{"formula": "HfZrN2(110)", "sg": "P4/mmm", "case": "9.1 Å film", "xc": "GGA-PBE", "work function Φ [eV]": 2.2}